Within scalar-relativistic ωB97M-V, a two-atom system of uncharged P and Nb in free space (lowest electronic state found, classical scattering, repulsive part of the potential, vs. center-of-mass energy) (remark: not checked against measurements) is found to have a σm at 100 eV of 3.83 Å², a σm at 300 eV of 2.32 Å², a σm at 1000 eV of 1.13 Å² and a σm at 3000 eV of 0.541 Å².

Within scalar-relativistic CCSD(T), a two-atom system of uncharged In and Tl in free space (lowest electronic state found, classical scattering, repulsive part of the potential, vs. center-of-mass energy) (remark: not checked against measurements) is found to have a σm at 100 eV of 5.88 Å² and a σm at 300 eV of 3.90 Å².

a two-atom system of uncharged P and Cl in free space (lowest electronic state found, classical scattering, repulsive part of the potential, vs. center-of-mass energy) was studied in scalar-relativistic LDA (remark: not checked against measurements), where its σm at 100 eV equals 3.19 Å², its σm at 300 eV equals 1.75 Å², its σm at 1000 eV equals 0.767 Å² and its σm at 3000 eV equals 0.324 Å².

an isolated pair of neutral Sn and Lu atoms (lowest electronic state found, classical scattering by the repulsive part of the potential, by centre-of-mass energy) was studied in scalar-relativistic CCSD(T) (remark: not checked against measurements), where its σm at 100 eV equals 5.52 Å².

a two-atom system of uncharged Ar and Ba in free space (lowest electronic state found, classical scattering, repulsive part of the potential, vs. center-of-mass energy) was studied in scalar-relativistic PBE0 (remark: not checked against measurements), where its σm at 100 eV equals 5.17 Å², its σm at 300 eV equals 2.98 Å², its σm at 1000 eV equals 1.44 Å² and its σm at 3000 eV equals 0.702 Å².

a two-atom system of uncharged Rb and Os in free space (lowest electronic state found, classical scattering, repulsive part of the potential, vs. center-of-mass energy) was studied in scalar-relativistic ωB97M-V (remark: not checked against measurements), where its σm at 100 eV equals 5.00 Å², its σm at 300 eV equals 3.26 Å², its σm at 1000 eV equals 1.86 Å² and its σm at 3000 eV equals 1.03 Å².

Within scalar-relativistic MP2, a two-atom system of uncharged K and Re in free space (lowest electronic state found, classical scattering, repulsive part of the potential, vs. center-of-mass energy) (remark: not checked against measurements; less sure, as one determinant describes the pair poorly) is found to have a σm at 100 eV of 4.20 Å², a σm at 300 eV of 2.63 Å² and a σm at 1000 eV of 1.44 Å².

a two-atom system of uncharged H and Ir in free space (lowest electronic state found, classical scattering, repulsive part of the potential, vs. center-of-mass energy) was studied in scalar-relativistic LDA (remark: not checked against measurements), where its σm at 100 eV equals 1.16 Å², its σm at 300 eV equals 0.589 Å², its σm at 1000 eV equals 0.231 Å² and its σm at 3000 eV equals 0.0854 Å².

a two-atom system of uncharged Ni and La in free space (lowest electronic state found, classical scattering, repulsive part of the potential, vs. center-of-mass energy) was studied in scalar-relativistic LDA (remark: not checked against measurements), where its σm at 100 eV equals 3.99 Å², its σm at 300 eV equals 2.67 Å², its σm at 1000 eV equals 1.55 Å² and its σm at 3000 eV equals 0.827 Å².

a two-atom system of uncharged H and Xe in free space (lowest electronic state found, classical scattering, repulsive part of the potential, vs. center-of-mass energy) was studied in scalar-relativistic r2SCAN (remark: not checked against measurements), where its σm at 100 eV equals 1.34 Å², its σm at 300 eV equals 0.598 Å², its σm at 1000 eV equals 0.217 Å² and its σm at 3000 eV equals 0.0699 Å².

a two-atom system of uncharged Li and Ir in free space (lowest electronic state found, classical scattering, repulsive part of the potential, vs. center-of-mass energy) was studied in scalar-relativistic MP2 (remark: not checked against measurements), where its σm at 100 eV equals 2.03 Å², its σm at 300 eV equals 1.13 Å², its σm at 1000 eV equals 0.525 Å² and its σm at 3000 eV equals 0.224 Å².

Within scalar-relativistic PBE0, a two-atom system of uncharged In and I in free space (lowest electronic state found, classical scattering, repulsive part of the potential, vs. center-of-mass energy) (remark: not checked against measurements) is found to have a σm at 100 eV of 5.66 Å², a σm at 300 eV of 3.67 Å², a σm at 1000 eV of 2.09 Å² and a σm at 3000 eV of 1.12 Å².

Within scalar-relativistic Hartree-Fock, a two-atom system of uncharged S and Mo in free space (lowest electronic state found, classical scattering, repulsive part of the potential, vs. center-of-mass energy) (remark: not checked against measurements) is found to have a σm at 100 eV of 3.95 Å², a σm at 300 eV of 2.39 Å², a σm at 1000 eV of 1.19 Å² and a σm at 3000 eV of 0.569 Å².

an isolated pair of neutral C and Sr atoms (lowest electronic state found, classical scattering by the repulsive part of the potential, by centre-of-mass energy) was studied in scalar-relativistic CCSD(T) (remark: not checked against measurements), where its σm at 100 eV equals 2.53 Å², its σm at 300 eV equals 1.45 Å², its σm at 1000 eV equals 0.655 Å² and its σm at 3000 eV equals 0.280 Å².

a two-atom system of uncharged Cr and As in free space (lowest electronic state found, classical scattering, repulsive part of the potential, vs. center-of-mass energy) was studied in scalar-relativistic MP2 (remark: not checked against measurements; less sure, as one determinant describes the pair poorly), where its σm at 100 eV equals 3.71 Å², its σm at 300 eV equals 2.28 Å² and its σm at 1000 eV equals 1.17 Å².

a two-atom system of uncharged Ar and Cu in free space (lowest electronic state found, classical scattering, repulsive part of the potential, vs. center-of-mass energy) was studied in scalar-relativistic r2SCAN (remark: not checked against measurements), where its σm at 100 eV equals 3.14 Å², its σm at 300 eV equals 1.85 Å², its σm at 1000 eV equals 0.987 Å² and its σm at 3000 eV equals 0.476 Å².